Calculated properties

MACE-MPA-0 (machine-learned potential) predicts that Sr$_4$Sb$_4$Bi$_3$P [No. 107] (remark: doubtful: the cell and its end members may not have kept one structure) has an energy of mixing from SrSbP and SrSbBi in the P4/nmm structure of 28.31 meV/atom.